Computed values

r2SCAN run on Pt₂MgLaSi₂ (P3̄m1) finished: Drude plasma energy ħΩ_p = 5.15 eV, root mean square (RMS) electron velocity on the Fermi surface = 6.50 ×10⁵ m/s, resistivity–mean free path product (ρλ) = 12.7 ×10⁻¹⁶ Ω m², smallest principal plasma frequency = 3.36 eV, maximum plasma frequency = 5.85 eV, ρλ product along the best axis = 10.4 ×10⁻¹⁶ Ω m²
r2SCAN run on Al₂Th₂C₃ (Pnnm) finished: avg. Bader vol. (Th) = 19.6 Å^3, avg. Bader vol. (Al) = 9.0 Å^3, avg. Bader vol. (C) = 17.8 Å^3
r2SCAN+rVV10 run on TaNa₂RbSe₄ (I4̄2m) finished: energy separation between the two highest valence bands = 0.00 eV
r2SCAN run on Al₂Au₂La (I4/mmm) finished: volume = 21 Å3/atom
r2SCAN run on Hf3Mn2Ru (Cmmm) finished: logarithmic volume derivative of the magnetic moment = 1.93, modulus of hydrostatic compression = 146 GPa
r2SCAN run on Ga₁₀NiNd₃ (Pmmm) finished: volume = 20 Å3/atom
r2SCAN+rVV10 run on PdRbCsH₂ (R3m) finished: absolute value of the nuclear quadrupole coupling constant of rubidium = 5.43 MHz, highest NQR transition frequency for Rb = 2.72 MHz
r2SCAN run on SnAg₃P₇ (P2₁/m) finished: shear modulus = 37.7 GPa, Young's modulus E = 96.5 GPa, ν = 0.28, density = 4.95 g cm⁻³, modulus of hydrostatic compression = 72.5 GPa, universal elastic anisotropy index = 0.93